Calculations on RbAlAs (space group C2/m) with PBEsol yield a volume per atom of 27.1 Å3/atom.